Rb₂Cu₂HfS₄ (space group C222), ε = +3% along [001], all other strain components zero by HSE06 (remark: without LO-TO splitting) -> highest-frequency Γ mode without LO–TO splitting 388 cm-1
CsCaP (space group P4/nmm), (001) in-plane biaxial strain of +1% by r2SCAN -> strain component in the direction normal to (001) -0.834 %
Al₅N₄Sb (space group R3m) by r²SCAN+D3(BJ) -> E_form -1.2 eV per atom
CaAuZn₂Sn (space group I4mm) by PET-MAD-S 1.6 (machine-learned potential) -> E_form -0.4 eV per atom